DFT results

ωB97M-V//ωB97X-D3(BJ) gives anion dissociation (PbBr2⁻ → PbBr⁻ + Br, gas phase) (remark: not checked against measurements) a dissociation energy at 0 K of 3.42 eV.